First-principles data

Q: What does DD-PBE0 give for low-density a-InGaZnO₄ containing one V_O, ρ = 5.53 g cm⁻³ (averaged over samples, Fermi level at E_C, chemical potential from ½O₂) (remark: a learned potential made the glass; not checked against measurements)?
A: The ΔE_f(min) + ΔE_m(long-range) for charge state +2 is 4.93 eV.